* Ga6Te4SeS (Cm), sheet, 2 layers: HSE06+D3(BJ) (remark: doubtful) electron affinity 3.60 eV